First-principles data

According to r2SCAN+SOC, Cd replacing In in InZnHf4C2 in P-6m2 (1/4 substitution) has a mean density of states in a window of roughly ±0.4 eV centred on EF of 0.461 states/eV per atom.
At the HISS level, Zn replacing Pt in fluorite-type Sn2Pt (1/8 substitution) (remark: doubtful) shows a mean density of states in a window of roughly ±0.4 eV centred on EF of 0.292 states/eV per atom.